First-principles data

optB88-vdW gives Ba2Te2SeS (space group P1) (remark: doubtful: the k-mesh, or the interpolation on it, may be too coarse) an electron effective mass m* of 0.10 m_e. mTASK predicts that trigonal CdTiSO6 (space group P312, No. 149) has an electron effective mass m* of 0.82 m_e. r2SCAN gives SrCa2NAs (space group P4/mmm) an electron effective mass m* of 0.20 m_e. r2SCAN gives triclinic MgCd3HgO5 (space group P1, No. 1) (remark: doubtful: the gap is so narrow that the bands may be inverted) an electron effective mass m* of 0.08 m_e. rSCAN gives tetragonal Mg3BN3 (magnesium boron nitride) (space group P4/mmm, No. 123) an electron effective mass m* of 0.30 m_e. LDA gives Pb3Zn2Te5 (space group I-4m2) (remark: doubtful: the gap is so narrow that the bands may be inverted) an electron effective mass m* of 1.14 m_e. r²SCAN+D4 gives tetragonal Al2S2Te (space group I4_1md, No. 109) an electron effective mass m* of 0.46 m_e. GAM gives InGaSb2O8 (space group P-1) an electron effective mass m* of 0.23 m_e.